Simulation summary

Within vdW-DF3-opt2, hexagonal SnCuLa<sub>3</sub>S<sub>7</sub> [P6<sub>3</sub>, #173] is found to have a theoretical bandgap energy of 1.9 eV.
Within r2SCANh, wurtzite zinc oxide [P6<sub>3</sub>mc, #186] (biaxial ε<sub>∥</sub> = -1.2%, (10-10) plane) is found to have a theoretical bandgap energy of 2.1 eV. When unstrained ZnO (P63mc) is measured, the band gap is 3.2 eV (bulk).